Computed values

With PBEsol at r2SCAN's lattice, we obtain for the (P(Si) + Mg(Si)) complex in 4H-silicon carbide (4H polytype, charge +1, C1 symmetry) a defect bond length d_P-C (shortest) of 1.743 Å.